orthorhombic BaPdS2 (space group Cmcm), (110)-oriented surface, 17.0 Å thin film / HSEsol / theoretical smallest direct gap: 1.525 eV
tetragonal Ga2BAs3 (space group I-4m2) / HSE06 hybrid DFT / theoretical smallest direct gap: 1.369 eV
monoclinic HgZn3SSe3 (space group Cm) / HSE06 hybrid DFT / theoretical smallest direct gap: 1.540 eV
Zn5S4Te (space group I-4) / HISS / theoretical smallest direct gap: 3.353 eV / hole eff. mass (directional harmonic avg.): 0.438 m_e